Relaxed structures from a DFT study of the reaction O-Ta(NMe2)4* + H2O + H2O → O-Ta(NMe2)3(OH)* + HNMe2 + H2O (co-reactant's ligand exchange; following O-H* + Ta(NMe2)5 → O-Ta(NMe2)4* + HNMe2; the grafted Ta is bonded to one O of the surface) on α-cristobalite SiO2(101) with 4.9 single silanols per nm²

They can include metastable forms, forms that only their symmetry keeps from distorting, and reference structures, such as a clean host or a free molecule. Many lattices were held, and may come from another functional. Learned potentials proposed many of the starting structures, and made any amorphous part.

A slab (8 C, 43 H, 4 N, 66 O, 32 Si and 1 Ta atoms), relaxed in r2SCAN+rVV10 with the first 40 atoms held:
154
Lattice="12.8567 0 0 -2.0524 12.6918 0 0 0 27.5" pbc="T T F"
H 7.08 2.814 6
H 3.353 5.987 6
H -0.375 9.16 6
H 8.755 12.333 6
H 1.73 0.184 6.474
H 10.859 3.357 6.474
H 7.132 6.53 6.474
H 3.405 9.703 6.474
O 5.86 1.102 7.332
O 2.133 4.275 7.332
O 11.262 7.448 7.332
O 7.535 10.621 7.332
Si 6.589 2.542 7.355
Si 2.862 5.715 7.355
Si -0.866 8.888 7.355
Si 8.264 12.061 7.355
Si 2.254 0.294 7.843
O 9.266 0.518 7.774
Si 11.383 3.467 7.843
O 5.539 3.691 7.774
Si 7.656 6.64 7.843
O 1.812 6.864 7.774
Si 3.929 9.813 7.843
O 10.942 10.037 7.774
O 0 2.816 7.898
O 9.129 5.989 7.898
O 5.402 9.162 7.898
O 1.675 12.335 7.898
Si 5.232 0.017 8.345
O 2.383 1.84 8.29
Si 1.505 3.19 8.345
O 11.512 5.013 8.29
Si 10.634 6.363 8.345
O 7.785 8.186 8.29
Si 6.907 9.536 8.345
O 4.058 11.358 8.29
O 7.806 2.577 8.414
O 4.078 5.75 8.414
O 0.351 8.923 8.414
O 9.48 12.096 8.414
Si 10.779 11.241 8.842
Si 9.105 1.719 8.855
O 10.409 2.674 8.866
Si 5.377 4.891 8.859
O 6.683 5.845 8.867
Si 1.647 8.067 8.856
O 2.959 9.011 8.868
O -0.773 12.192 8.868
O 5.314 0.677 9.808
O 1.54 3.816 9.831
O 10.698 6.973 9.831
O 6.881 10.125 9.863
O 10.539 10.666 10.329
O 8.92 1.147 10.357
O 5.179 4.332 10.366
O 1.401 7.534 10.362
O 1.864 11.582 11.091
Si 4.649 0.332 11.232
O 0.072 2.127 11.219
O 9.234 5.261 11.212
Si 0.883 3.53 11.271
Si 10.021 6.678 11.255
O 5.559 8.409 11.366
Si 6.309 9.844 11.354
O 3.569 1.494 11.559
O -0.117 4.743 11.636
O 8.999 7.884 11.57
Si -1.745 10.851 11.828
O 5.276 10.995 11.817
Si 9.392 1.313 11.897
Si 5.636 4.477 11.915
Si 1.912 7.697 11.891
O -0.267 10.232 11.933
O 3.368 7.025 12.026
O 10.874 0.711 12.129
O 7.129 3.895 12.129
O 9.496 2.873 12.327
Si 1.255 10.654 12.282
O -1.641 12.406 12.254
O 5.787 0.351 12.371
Si 12.421 1.085 12.36
O 2.041 3.487 12.401
Si 8.675 4.261 12.369
O 5.7 6.009 12.407
O 11.154 6.696 12.407
O 2.052 9.244 12.357
O 7.534 9.849 12.424
Si 4.879 7.406 12.451
Si 3.354 2.593 12.725
Si 8.879 9.009 12.723
O 8.364 0.506 12.839
O 4.619 3.599 12.826
Si -0.363 5.867 12.774
O 10.121 10.033 12.809
O 0.877 6.901 12.858
Si 5.023 12.196 12.884
O 1.353 11.556 13.618
O -0.207 1.768 13.829
O 8.885 5.007 13.814
O 4.85 8.051 13.928
H 3.228 0.846 14.066
O 3.055 1.805 14.122
H 8.725 7.279 14.137
H 0.706 1.723 14.151
H 9.791 4.976 14.158
O -0.687 5.145 14.201
O 8.819 8.243 14.17
H -0.372 4.239 14.306
H 5.605 8.569 14.297
O 4.753 11.69 14.38
H 1.884 11.303 14.455
H 7.278 1.453 14.709
H 5.784 2.408 14.707
H 2.633 9.008 14.978
H 8.912 0.188 15.127
H 7.616 8.994 15.175
H 0.945 9.391 15.246
C 6.534 1.925 15.343
O 6.711 9.304 15.365
C 1.943 9.461 15.699
H 6.681 10.265 15.673
H 7.039 2.713 15.919
N 2.288 10.858 15.957
H 0.236 11.352 15.985
H 8.191 12.101 15.983
C 7.192 12.552 16.11
H 3.954 8.848 16.174
N 5.902 0.973 16.256
Ta 4.199 11.71 16.309
H 5.457 9.16 16.356
H 4.225 2.211 16.527
H 1.908 8.854 16.618
O 4.55 9.446 16.641
C 1.138 11.518 16.589
N 6.261 11.592 16.694
H 1.296 12.594 16.654
H 9.374 0.747 16.75
C 5.006 1.726 17.128
H 0.941 11.133 17.598
H 5.559 2.518 17.652
H 7.759 10.505 17.721
H 4.539 1.08 17.868
C 6.828 11.057 17.924
N 3.832 11.728 18.3
H 2.667 9.975 18.382
H 6.13 10.375 18.413
H 7.082 11.857 18.634
H 7.085 0.721 18.688
C 3.15 10.69 19.046
C 4.44 12.669 19.224
H 3.861 10.13 19.676
H 2.39 11.115 19.72
H 5.727 0.501 19.817
H 5.099 12.154 19.937

A slab (8 C, 43 H, 4 N, 66 O, 32 Si and 1 Ta atoms), relaxed in r2SCAN+rVV10 with the first 40 atoms held:
154
Lattice="12.8567 0 0 -2.0524 12.6918 0 0 0 27.5" pbc="T T F"
H 7.08 2.814 6
H 3.353 5.987 6
H -0.375 9.16 6
H 8.755 12.333 6
H 1.73 0.184 6.474
H 10.859 3.357 6.474
H 7.132 6.53 6.474
H 3.405 9.703 6.474
O 5.86 1.102 7.332
O 2.133 4.275 7.332
O 11.262 7.448 7.332
O 7.535 10.621 7.332
Si 6.589 2.542 7.355
Si 2.862 5.715 7.355
Si -0.866 8.888 7.355
Si 8.264 12.061 7.355
Si 2.254 0.294 7.843
O 9.266 0.518 7.774
Si 11.383 3.467 7.843
O 5.539 3.691 7.774
Si 7.656 6.64 7.843
O 1.812 6.864 7.774
Si 3.929 9.813 7.843
O 10.942 10.037 7.774
O 0 2.816 7.898
O 9.129 5.989 7.898
O 5.402 9.162 7.898
O 1.675 12.335 7.898
Si 5.232 0.017 8.345
O 2.383 1.84 8.29
Si 1.505 3.19 8.345
O 11.512 5.013 8.29
Si 10.634 6.363 8.345
O 7.785 8.186 8.29
Si 6.907 9.536 8.345
O 4.058 11.358 8.29
O 7.806 2.577 8.414
O 4.078 5.75 8.414
O 0.351 8.923 8.414
O 9.48 12.096 8.414
Si 10.778 11.24 8.845
Si 9.105 1.719 8.855
O 10.409 2.674 8.867
Si 5.377 4.892 8.857
O 6.683 5.845 8.866
Si 1.646 8.068 8.857
O 2.958 9.011 8.867
O -0.773 12.191 8.868
O 5.314 0.669 9.812
O 1.543 3.822 9.827
O 10.716 6.975 9.827
O 6.869 10.139 9.859
O 10.536 10.667 10.332
O 8.926 1.15 10.359
O 5.183 4.322 10.359
O 1.395 7.538 10.363
O 1.886 11.571 11.122
Si 4.661 0.326 11.24
O 0.098 2.108 11.205
O 9.234 5.266 11.191
Si 10.03 6.679 11.246
Si 0.886 3.524 11.262
O 5.559 8.424 11.359
Si 6.322 9.852 11.361
O 3.576 1.485 11.564
O -0.13 4.721 11.63
O 9.013 7.886 11.552
Si -1.744 10.835 11.832
Si 9.41 1.331 11.893
Si 5.641 4.479 11.906
Si 1.915 7.684 11.891
O -0.261 10.224 11.917
O 5.307 11.005 11.868
O 3.374 7.017 11.998
O 10.888 0.724 12.131
O 7.135 3.896 12.127
O 9.515 2.892 12.315
Si 1.255 10.638 12.297
O -1.64 12.39 12.266
O 5.804 0.36 12.373
Si 12.441 1.079 12.355
O 2.044 3.494 12.39
Si 8.681 4.272 12.354
O 5.709 6.014 12.383
O 11.159 6.683 12.403
Si 4.881 7.41 12.437
O 2.048 9.226 12.379
O 7.565 9.848 12.404
Si 3.355 2.599 12.715
Si 8.888 8.989 12.729
O 4.619 3.605 12.815
Si -0.361 5.85 12.768
O 10.14 10.006 12.821
O 8.385 0.542 12.855
O 0.887 6.872 12.852
Si 5.05 12.229 12.905
O 1.321 11.531 13.644
O -0.177 1.777 13.817
O 8.898 5.023 13.798
O 4.849 8.043 13.912
H 3.227 0.864 14.078
H 0.743 1.745 14.124
O 3.033 1.819 14.114
H 9.805 4.988 14.136
H 8.77 7.213 14.075
O -0.684 5.123 14.194
O 8.817 8.179 14.15
H -0.383 4.21 14.283
H 5.598 8.598 14.254
O 4.779 11.791 14.425
H 6.959 1.561 14.52
H 1.842 11.293 14.482
H 5.518 2.557 14.753
H 2.815 9.052 15.121
O 6.728 9.448 15.141
H 8.851 0.832 15.23
H 7.489 8.85 15.208
C 6.317 2.017 15.266
H 1.085 9.302 15.338
H 6.915 2.765 15.811
C 2.067 9.47 15.8
H 6.739 11.268 15.814
H 6.121 9.393 15.924
N 2.287 10.901 16.013
H 0.203 11.22 16.118
C 9.143 0.531 16.234
N 5.765 1.04 16.202
H 10.237 0.465 16.274
Ta 4.153 11.753 16.315
H 4.048 2.208 16.497
H 4.17 9.1 16.525
N 6.479 11.922 16.562
H 2.07 8.905 16.747
O 4.756 9.846 16.678
C 1.116 11.49 16.667
H 1.187 12.577 16.68
H 8.809 1.286 16.949
C 4.87 1.78 17.087
H 5.393 2.62 17.568
H 1.006 11.135 17.702
H 8.131 11.188 17.672
C 7.061 11.385 17.806
H 4.457 1.138 17.862
H 6.548 10.463 18.078
N 3.991 12.001 18.321
H 6.99 1.171 18.556
H 3.057 10.123 18.57
H 6.938 12.115 18.605
C 6.541 0.379 19.157
C 3.545 10.9 19.159
H 4.388 10.432 19.692
H 5.74 0.824 19.768
H 7.3 0.007 19.863
H 2.833 11.258 19.917

A slab (8 C, 43 H, 4 N, 66 O, 32 Si and 1 Ta atoms), relaxed in r2SCAN+rVV10 with the first 40 atoms held:
154
Lattice="12.8567 0 0 -2.0524 12.6918 0 0 0 27.5" pbc="T T F"
H 7.08 2.814 6
H 3.353 5.987 6
H -0.375 9.16 6
H 8.755 12.333 6
H 1.73 0.184 6.474
H 10.859 3.357 6.474
H 7.132 6.53 6.474
H 3.405 9.703 6.474
O 5.86 1.102 7.332
O 2.133 4.275 7.332
O 11.262 7.448 7.332
O 7.535 10.621 7.332
Si 6.589 2.542 7.355
Si 2.862 5.715 7.355
Si -0.866 8.888 7.355
Si 8.264 12.061 7.355
Si 2.254 0.294 7.843
O 9.266 0.518 7.774
Si 11.383 3.467 7.843
O 5.539 3.691 7.774
Si 7.656 6.64 7.843
O 1.812 6.864 7.774
Si 3.929 9.813 7.843
O 10.942 10.037 7.774
O 0 2.816 7.898
O 9.129 5.989 7.898
O 5.402 9.162 7.898
O 1.675 12.335 7.898
Si 5.232 0.017 8.345
O 2.383 1.84 8.29
Si 1.505 3.19 8.345
O 11.512 5.013 8.29
Si 10.634 6.363 8.345
O 7.785 8.186 8.29
Si 6.907 9.536 8.345
O 4.058 11.358 8.29
O 7.806 2.577 8.414
O 4.078 5.75 8.414
O 0.351 8.923 8.414
O 9.48 12.096 8.414
Si 10.779 11.242 8.841
Si 9.104 1.717 8.851
O 10.406 2.676 8.865
Si 5.376 4.891 8.857
O 6.682 5.844 8.868
Si 1.646 8.066 8.854
O 2.958 9.01 8.869
O -0.772 12.192 8.865
O 5.326 0.643 9.831
O 1.561 3.844 9.815
O 10.622 6.982 9.841
O 6.932 10.141 9.84
O 8.906 1.12 10.334
O 10.561 10.668 10.33
O 5.174 4.327 10.363
O 1.392 7.518 10.354
O 0.101 2.129 11.147
O 1.885 11.556 11.132
Si 0.9 3.534 11.246
Si 4.691 0.3 11.272
O 9.237 5.306 11.321
Si 10.024 6.725 11.318
O 5.57 8.436 11.316
Si 6.324 9.878 11.31
O 3.614 1.465 11.605
O -0.117 4.726 11.621
O 9.019 7.912 11.745
O 5.28 11.043 11.682
Si -1.737 10.879 11.83
Si 9.407 1.292 11.863
Si 5.646 4.454 11.907
Si 1.933 7.653 11.874
O 10.903 0.699 12.04
O 3.411 7.018 11.955
O -0.268 10.233 11.963
O 7.135 3.863 12.106
O -1.591 12.441 12.222
Si 12.439 1.103 12.295
O 9.531 2.858 12.255
O 2.068 9.198 12.349
Si 1.262 10.6 12.285
O 2.063 3.485 12.367
Si 8.68 4.218 12.385
O 5.726 5.998 12.395
O 11.225 6.73 12.396
Si 4.919 7.4 12.373
O 7.508 9.906 12.408
O 5.794 0.279 12.45
Si 3.364 2.594 12.736
O 8.384 0.511 12.823
O 4.633 3.597 12.838
Si -0.337 5.844 12.772
Si 8.856 9.109 12.831
O 10.107 10.127 12.824
O 0.946 6.828 12.857
Si 5.091 12.142 12.88
O -0.218 1.827 13.749
O 1.364 11.419 13.697
O 8.816 4.809 13.906
O 5.024 7.977 13.894
H 0.674 1.757 14.119
O 3.004 1.851 14.144
H 5.087 8.925 14.089
H 3.202 0.902 14.162
H 9.718 4.951 14.23
O -0.687 5.11 14.183
H 2.201 11.3 14.169
H -0.412 4.188 14.268
O 4.944 11.431 14.294
H 7.875 11.483 14.268
O 8.739 8.609 14.36
H 10.751 0.304 14.635
H 8.191 7.81 14.617
H 7.555 5.889 14.831
H 6.354 6.889 14.762
H 7.159 1.512 15.042
C 8.209 12.125 15.085
H 5.409 1.799 15.184
O 7.192 6.705 15.219
H 2.713 9.477 15.176
H 7.517 9.587 15.279
C 6.332 1.608 15.749
H 8.986 11.59 15.661
O 6.665 9.702 15.753
H 2.407 11.069 15.948
N 7.097 12.538 15.908
H 9.676 1.885 16.018
C 2.739 10.043 16.123
H 6.546 8.9 16.275
Ta 5.377 11.562 16.342
H 6.525 2.493 16.373
N 6.207 0.412 16.572
H 4.412 7.969 16.564
C 9.501 1.025 16.685
N 4.049 10.055 16.74
H 1.994 9.58 16.788
H 4.223 0.882 17.106
H 10.422 0.873 17.268
C 4.342 8.765 17.325
H 8.702 1.288 17.383
C 5.17 0.571 17.572
H 8.096 11.322 17.774
H 5.279 8.801 17.889
H 3.553 8.457 18.027
H 2.945 12.326 18.104
N 6.045 11.251 18.235
H 5.438 1.343 18.31
C 7.438 11.17 18.628
H 7.665 10.181 19.061
H 4.165 10.907 19.12
C 5.213 11.01 19.401
H 7.686 11.916 19.4
H 5.516 10.093 19.931
H 5.3 11.837 20.122

A slab (8 C, 43 H, 4 N, 66 O, 32 Si and 1 Ta atoms), relaxed in r2SCAN+rVV10 with the first 40 atoms held:
154
Lattice="12.8567 0 0 -2.0524 12.6918 0 0 0 27.5" pbc="T T F"
H 7.08 2.814 6
H 3.353 5.987 6
H -0.375 9.16 6
H 8.755 12.333 6
H 1.73 0.184 6.474
H 10.859 3.357 6.474
H 7.132 6.53 6.474
H 3.405 9.703 6.474
O 5.86 1.102 7.332
O 2.133 4.275 7.332
O 11.262 7.448 7.332
O 7.535 10.621 7.332
Si 6.589 2.542 7.355
Si 2.862 5.715 7.355
Si -0.866 8.888 7.355
Si 8.264 12.061 7.355
Si 2.254 0.294 7.843
O 9.266 0.518 7.774
Si 11.383 3.467 7.843
O 5.539 3.691 7.774
Si 7.656 6.64 7.843
O 1.812 6.864 7.774
Si 3.929 9.813 7.843
O 10.942 10.037 7.774
O 0 2.816 7.898
O 9.129 5.989 7.898
O 5.402 9.162 7.898
O 1.675 12.335 7.898
Si 5.232 0.017 8.345
O 2.383 1.84 8.29
Si 1.505 3.19 8.345
O 11.512 5.013 8.29
Si 10.634 6.363 8.345
O 7.785 8.186 8.29
Si 6.907 9.536 8.345
O 4.058 11.358 8.29
O 7.806 2.577 8.414
O 4.078 5.75 8.414
O 0.351 8.923 8.414
O 9.48 12.096 8.414
Si 10.779 11.242 8.841
Si 9.104 1.717 8.85
O 10.406 2.676 8.865
Si 5.376 4.891 8.857
O 6.681 5.845 8.869
Si 1.646 8.066 8.854
O 2.958 9.01 8.869
O -0.772 12.192 8.865
O 5.327 0.643 9.831
O 1.564 3.843 9.815
O 10.625 6.984 9.84
O 6.927 10.139 9.842
O 8.908 1.119 10.334
O 10.556 10.669 10.329
O 5.176 4.32 10.36
O 1.396 7.517 10.355
O 0.109 2.124 11.145
O 1.894 11.554 11.135
Si 0.906 3.531 11.248
Si 4.694 0.3 11.273
O 9.237 5.307 11.315
Si 10.027 6.724 11.316
O 5.57 8.441 11.33
Si 6.326 9.881 11.316
O 3.615 1.463 11.607
O -0.113 4.72 11.623
O 9.023 7.911 11.746
O 5.289 11.048 11.696
Si -1.734 10.876 11.827
Si 9.415 1.295 11.86
Si 5.653 4.449 11.902
Si 1.936 7.65 11.875
O -0.265 10.227 11.946
O 10.909 0.697 12.034
O 3.414 7.013 11.957
O 7.142 3.856 12.098
O 9.544 2.862 12.246
O -1.586 12.437 12.224
Si 12.445 1.099 12.293
Si 1.263 10.596 12.281
O 2.068 3.481 12.369
Si 8.685 4.216 12.379
O 5.735 5.993 12.382
O 11.228 6.724 12.396
Si 4.923 7.393 12.377
O 2.07 9.195 12.351
O 7.516 9.907 12.409
O 5.798 0.287 12.45
Si 3.371 2.592 12.738
O 8.389 0.524 12.824
O 4.64 3.596 12.836
Si -0.334 5.839 12.772
Si 8.862 9.107 12.832
O 10.116 10.122 12.825
O 0.948 6.824 12.856
Si 5.097 12.156 12.886
O -0.214 1.826 13.746
O 1.35 11.415 13.694
O 8.821 4.805 13.901
O 5.021 7.949 13.906
H 0.675 1.749 14.123
H 5.137 8.887 14.122
H 3.218 0.904 14.168
O 3.02 1.853 14.15
H 9.723 4.943 14.226
O -0.682 5.106 14.184
H 2.164 11.27 14.194
H 7.865 11.487 14.241
H -0.411 4.183 14.266
O 4.953 11.46 14.307
O 8.742 8.609 14.361
H 10.76 0.295 14.618
H 8.198 7.806 14.617
H 7.565 5.882 14.828
H 6.359 6.878 14.768
H 7.205 1.524 15.099
C 8.219 12.113 15.063
H 5.456 1.816 15.25
O 7.204 6.698 15.218
H 2.691 9.524 15.184
H 7.503 9.576 15.249
H 9.003 11.561 15.614
O 6.636 9.676 15.7
C 6.381 1.619 15.81
N 7.128 12.519 15.914
H 2.428 11.126 15.958
H 9.777 1.84 16.093
C 2.733 10.091 16.131
H 6.563 8.913 16.287
Ta 5.397 11.555 16.345
H 6.579 2.5 16.439
H 4.358 7.978 16.526
N 6.256 0.419 16.626
C 9.569 0.966 16.73
N 4.046 10.069 16.739
H 1.979 9.647 16.798
H 4.282 0.904 17.185
H 10.482 0.763 17.312
C 4.315 8.762 17.301
H 8.777 1.233 17.434
C 5.23 0.574 17.637
H 8.142 11.171 17.699
H 5.258 8.767 17.855
H 3.527 8.462 18.007
N 6.101 11.179 18.215
H 2.998 12.322 18.155
H 5.514 1.329 18.386
C 7.5 11.034 18.568
H 7.697 10.031 18.983
H 4.231 10.89 19.138
H 7.801 11.758 19.342
C 5.288 10.948 19.396
H 5.567 10.011 19.903
H 5.422 11.759 20.129

A slab (8 C, 43 H, 4 N, 66 O, 32 Si and 1 Ta atoms), relaxed in r2SCAN+rVV10 with the first 40 atoms held:
154
Lattice="12.8567 0 0 -2.0524 12.6918 0 0 0 27.5" pbc="T T F"
H 7.08 2.814 6
H 3.353 5.987 6
H -0.375 9.16 6
H 8.755 12.333 6
H 1.73 0.184 6.474
H 10.859 3.357 6.474
H 7.132 6.53 6.474
H 3.405 9.703 6.474
O 5.86 1.102 7.332
O 2.133 4.275 7.332
O 11.262 7.448 7.332
O 7.535 10.621 7.332
Si 6.589 2.542 7.355
Si 2.862 5.715 7.355
Si -0.866 8.888 7.355
Si 8.264 12.061 7.355
Si 2.254 0.294 7.843
O 9.266 0.518 7.774
Si 11.383 3.467 7.843
O 5.539 3.691 7.774
Si 7.656 6.64 7.843
O 1.812 6.864 7.774
Si 3.929 9.813 7.843
O 10.942 10.037 7.774
O 0 2.816 7.898
O 9.129 5.989 7.898
O 5.402 9.162 7.898
O 1.675 12.335 7.898
Si 5.232 0.017 8.345
O 2.383 1.84 8.29
Si 1.505 3.19 8.345
O 11.512 5.013 8.29
Si 10.634 6.363 8.345
O 7.785 8.186 8.29
Si 6.907 9.536 8.345
O 4.058 11.358 8.29
O 7.806 2.577 8.414
O 4.078 5.75 8.414
O 0.351 8.923 8.414
O 9.48 12.096 8.414
Si 9.106 1.723 8.848
O 10.407 2.68 8.863
Si 5.375 4.886 8.854
O 6.678 5.847 8.867
Si 1.653 8.072 8.869
O 2.964 9.012 8.86
Si 10.776 11.237 8.851
O -0.779 12.192 8.866
O 5.299 0.676 9.803
O 1.521 3.819 9.833
O 10.669 6.995 9.826
O 6.899 10.149 9.844
O 5.177 4.278 10.34
O 10.519 10.655 10.335
O 8.929 1.165 10.354
O 1.48 7.582 10.406
O 1.751 11.659 11.114
Si 4.565 0.387 11.209
O 9.122 5.358 11.198
Si 9.957 6.748 11.24
O -0.012 2.211 11.251
Si 0.848 3.587 11.277
O 5.422 8.529 11.304
Si 6.223 9.942 11.292
O 3.532 1.612 11.454
O -0.115 4.845 11.607
O 8.948 7.972 11.551
O 5.241 11.165 11.643
Si 9.358 1.4 11.893
Si 5.581 4.476 11.893
Si 11.047 10.877 11.852
Si 1.865 7.855 11.965
O -0.345 10.273 12.027
O 10.817 0.791 12.209
O 7.078 3.94 12.195
O 5.642 6.054 12.237
O -1.733 12.448 12.213
O 9.474 2.972 12.274
O 3.322 7.218 12.3
O 5.712 0.455 12.35
Si 12.38 1.142 12.384
O 1.987 3.523 12.425
Si 8.625 4.338 12.363
O 11.075 6.739 12.407
Si 4.897 7.469 12.413
O 1.974 9.395 12.408
O 7.402 9.921 12.415
Si 1.154 10.828 12.414
Si 3.302 2.605 12.71
Si 8.748 9.085 12.701
O 8.285 0.644 12.825
O 4.552 3.651 12.831
Si -0.406 5.951 12.752
O 9.999 10.09 12.832
Si 4.971 12.303 12.774
O 0.791 7.025 12.865
O 1.26 11.731 13.699
O 8.885 5.079 13.808
H 3.15 0.715 13.922
O -0.189 1.776 13.863
O 5.323 8.032 13.906
O 3.035 1.715 14.038
H 0.738 1.708 14.145
H 9.806 5.037 14.112
H 8.75 7.334 14.102
H 6.272 7.91 14.066
O 8.474 8.266 14.119
O -0.741 5.203 14.167
O 4.761 11.647 14.217
H -0.345 4.333 14.305
H 8.177 12.462 14.444
H 7.063 1.764 14.587
H 3.19 9.347 14.741
H 7.347 10.944 14.799
H 5.416 2.348 14.911
H 2.374 11.474 15.002
H 5.277 9.339 15.196
H 1.528 9.378 15.33
C 7.771 11.84 15.251
C 6.381 2.106 15.367
C 2.567 9.601 15.597
H 9.815 1.698 15.652
H 6.799 3.026 15.798
H 8.184 8.69 15.87
N 2.706 11.041 15.897
H 8.62 11.552 15.893
O 5.448 9.813 16.035
N 6.766 12.571 16.01
Ta 4.867 11.966 16.165
N 6.215 1.094 16.414
H 6.299 9.458 16.41
C 9.391 1.125 16.491
H 2.857 8.987 16.451
H 0.693 11.111 16.537
O 7.802 8.83 16.76
C 1.68 11.444 16.876
H 8.636 1.739 16.983
H 1.665 12.53 16.958
H 10.211 0.94 17.201
H 4.514 2.054 17.196
H 8.362 9.496 17.171
C 5.481 1.656 17.534
H 1.888 11.013 17.858
H 6.04 2.494 17.975
H 3.76 9.644 18.062
N 4.767 11.488 18.12
H 5.307 0.901 18.3
H 7.895 0.542 18.638
C 4.288 10.285 18.764
C 5.531 12.283 19.07
H 5.124 9.702 19.181
H 6.434 11.748 19.404
H 3.613 10.524 19.6
H 4.929 12.501 19.965

A slab (8 C, 43 H, 4 N, 66 O, 32 Si and 1 Ta atoms), relaxed in r2SCAN+rVV10 with the first 40 atoms held:
154
Lattice="12.8567 0 0 -2.0524 12.6918 0 0 0 27.5" pbc="T T F"
H 7.08 2.814 6
H 3.353 5.987 6
H -0.375 9.16 6
H 8.755 12.333 6
H 1.73 0.184 6.474
H 10.859 3.357 6.474
H 7.132 6.53 6.474
H 3.405 9.703 6.474
O 5.86 1.102 7.332
O 2.133 4.275 7.332
O 11.262 7.448 7.332
O 7.535 10.621 7.332
Si 6.589 2.542 7.355
Si 2.862 5.715 7.355
Si -0.866 8.888 7.355
Si 8.264 12.061 7.355
Si 2.254 0.294 7.843
O 9.266 0.518 7.774
Si 11.383 3.467 7.843
O 5.539 3.691 7.774
Si 7.656 6.64 7.843
O 1.812 6.864 7.774
Si 3.929 9.813 7.843
O 10.942 10.037 7.774
O 0 2.816 7.898
O 9.129 5.989 7.898
O 5.402 9.162 7.898
O 1.675 12.335 7.898
Si 5.232 0.017 8.345
O 2.383 1.84 8.29
Si 1.505 3.19 8.345
O 11.512 5.013 8.29
Si 10.634 6.363 8.345
O 7.785 8.186 8.29
Si 6.907 9.536 8.345
O 4.058 11.358 8.29
O 7.806 2.577 8.414
O 4.078 5.75 8.414
O 0.351 8.923 8.414
O 9.48 12.096 8.414
Si 9.107 1.723 8.848
Si 5.374 4.889 8.85
O 10.41 2.676 8.866
O 6.679 5.844 8.87
Si 1.648 8.069 8.85
O 2.959 9.014 8.868
Si 10.78 11.238 8.852
O -0.773 12.193 8.867
O 5.303 0.661 9.817
O 1.529 3.824 9.83
O 10.702 6.978 9.83
O 6.897 10.141 9.855
O 8.922 1.161 10.348
O 5.146 4.283 10.332
O 10.576 10.657 10.344
O 1.41 7.527 10.352
O 1.86 11.599 11.174
Si 4.652 0.347 11.252
O 0.137 2.138 11.279
Si 0.911 3.561 11.295
O 9.228 5.332 11.263
Si 10.057 6.728 11.281
Si 6.326 9.881 11.347
O 5.583 8.44 11.361
O 3.58 1.511 11.582
O 9.064 7.956 11.594
O -0.099 4.758 11.675
Si 5.683 4.425 11.849
O 5.287 11.043 11.777
Si 9.435 1.35 11.869
O 3.427 6.994 11.942
Si 1.968 7.678 11.863
Si -1.734 10.842 11.858
O 7.168 3.811 11.987
O -0.251 10.22 12.002
O 10.901 0.708 12.071
O 9.55 2.905 12.311
O 5.791 5.975 12.286
O 2.122 9.227 12.326
Si 1.28 10.609 12.324
O -1.615 12.403 12.255
O 5.798 0.383 12.386
Si 12.44 1.077 12.377
O 2.107 3.55 12.388
Si 8.679 4.266 12.355
O 11.207 6.708 12.413
Si 4.941 7.349 12.367
O 7.525 9.899 12.438
Si 3.39 2.632 12.733
O 8.398 0.559 12.813
O 4.689 3.599 12.834
Si -0.304 5.899 12.814
Si 8.859 9.036 12.782
Si 5.069 12.251 12.843
O 0.956 6.911 12.856
O 10.119 10.054 12.85
O 1.378 11.41 13.742
O 12.553 1.701 13.874
O 8.817 4.885 13.854
O 4.911 7.87 13.898
H 8.74 5.843 13.973
H 3.221 0.917 14.128
O 3.084 1.877 14.148
H 0.583 1.907 14.196
O 8.693 8.199 14.155
O -0.425 5.267 14.298
H 5.648 8.356 14.338
O 4.861 11.744 14.347
H 11.699 4.662 14.45
H 2.106 11.258 14.377
H 6.811 2.575 14.49
H 7.172 11.789 14.628
H 8.006 8.479 14.805
H 8.12 1.52 15.044
H 3.835 9.341 15.205
H 2.083 9.175 15.27
C 7.276 2.127 15.379
H 4.762 6.842 15.519
O 6.612 8.831 15.673
H 8.309 10.996 15.728
C 7.511 11.749 15.659
C 2.964 9.503 15.839
H 10.014 0.026 15.918
H 4.692 2.657 15.889
H 7.668 2.939 16.007
H 6.4 9.741 16.04
N 6.307 1.33 16.122
H 6.208 8.15 16.247
N 2.852 10.912 16.208
H 0.751 11.043 16.184
Ta 4.481 12.085 16.28
O 5.049 6.705 16.441
H 5.39 5.805 16.462
N 6.413 11.404 16.577
C 5.253 2.155 16.685
H 3.041 8.854 16.725
C 1.588 11.19 16.878
H 1.558 12.22 17.238
H 4.555 1.551 17.266
H 5.68 2.918 17.352
H 1.431 10.521 17.735
H 7.807 10.467 17.849
C 6.992 11.202 17.907
H 7.422 12.13 18.311
N 4.208 12.214 18.291
H 7.169 1.413 18.504
H 3.459 10.263 18.59
H 6.249 10.83 18.61
C 6.752 0.613 19.117
C 3.725 11.154 19.159
H 5.944 1.031 19.739
H 2.845 11.478 19.736
H 7.537 0.267 19.806
H 4.492 10.866 19.895
